A two-dimensional crystal of SbBiSeTe₂ (bilayer, 180° twist, Te on top of Se) was studied in PET-MAD-S 1.6+D3(BJ) (machine-learned potential), where its binding energy per unit area between the two layers equals 0.331 J m-2.
Within revPBE+D3(BJ)-ATM, a two-dimensional crystal of Y₂Te₂Se (bilayer, 180° twist, Te on top of Y) (remark: doubtful) is found to have an electron affinity (EA) of 4.91 eV.
A sheet of Bi2Te3 (two layers, turned 180°, Te over Bi) was studied in LDA, where its calculated energy gap equals 0.61 eV.
HfTiTaNbN₄ in P2/m (1/1 SL) was studied in LAK, where its calculated energy gap equals 0.00 eV.
A two-dimensional crystal of ordered GaSe₀.₅S₀.₅ (bilayer, 180° twist, S on top of Se) was studied in rSCAN, where its calculated energy gap equals 2.24 eV.
Ti₄CoNiCu₂ in P4mm (1/1 SL) was studied in EAM (force field), where its θ_D from the mean sound velocity equals 329.0 K.
ordered Hf₀.₅Zr₀.₅N in P6̄m2 was studied in PBE, where its density of states N(E) averaged over approximately E_F ± 0.4 eV equals 0.256 states/eV per atom.
Within r²SCAN+rVV10, a sheet of InSe (two layers, parallel, Se over Se) is found to have an electron affinity (EA) of 4.38 eV.